At the r²SCAN+rVV10 level, the reaction O-H* + Ru(EtCp)(dmpd) → O-Ru(dmpd)* + EtCpH (Ru(EtCp)(dmpd) = (2,4-dimethylpentadienyl)(ethylcyclopentadienyl)ruthenium) on amorphous WO3 with 4.1 OH per nm² (a model of tungsten's native oxide) (1.46 nm² cell) (remark: not checked against measurements; one patch of a glass that a learned potential made) shows a reaction energy (from the separated reactants to the adsorbed products) of -0.55 eV, a reaction energy (from the separated reactants to the separated products) of 0.25 eV and a desorption energy of the gaseous product of 0.80 eV.

According to transition-state theory on HSE06-D3(BJ)//r²SCAN+rVV10, (cyclopentadienyl)tris(dimethylamido)hafnium adsorbed on hydroxylated w-ZnO(0001) with 5.6 bridging OH nm⁻² (surface cell area 1.08 nm²) (remark: not checked against measurements; a lower, reacted state exists; includes a rearrangement of the surface; the adsorbed molecule has a nearly broken bond; the polar slab has an unscreened field) has a Arrhenius activation energy of molecular desorption (250 °C) of 2.25 eV, a log10 of the rate constant of molecular desorption in s⁻¹ (150 °C) of -3.9, a log10 of the rate constant of molecular desorption in s⁻¹ (250 °C) of 1.2, a log10 of the rate constant of molecular desorption in s⁻¹ (350 °C) of 4.7 and a log10 of the rate constant of molecular desorption in s⁻¹ (450 °C) of 7.2.